Calculated properties

According to r2SCAN+U, MoO24P6V3 in No. 1 has an elastic constant (C44) of 52.0 GPa, an elastic constant (C55) of 46.1 GPa, an elastic constant (C66) of 61.4 GPa, an elastic constant (C14) of 9.4 GPa, an elastic constant (C15) of -7.1 GPa and an elastic constant (C16) of 1.0 GPa.